Calculated properties

CsNpF8 in P4/nmm by r2SCAN -> electron mass (along c) 43 m_e